r²SCAN+rVV10 run on pristine Pt(111), Cl atom (in Cl3MoO; bonded to Mo) of the adsorbed product of the step MoOCl4 → MoOCl3* + Cl*, coverage = 0.94/nm2 (remark: the program warned about the relaxation's electronic state; the product may have lower forms) finished: bond length Cl-Mo = 2.29 Å, height above the adsorbate-free surface's top heavy atom = 4.2 Å